DFT results

| Compound | Symmetry | Case | Method | Total carbon spin population [electrons] | Total silicon spin population [electrons] |
|---|---|---|---|---|---|
| 4H-SiC | P63mc | Si on C's site next to a vacancy of C, 4H polytype, charge +1, spin 1/2, on the quasi-cubic site of C and the quasi-cubic site of C, about C1 symmetry | DD-PBE0 on HSE06 geometries | 0.35 | 0.65 |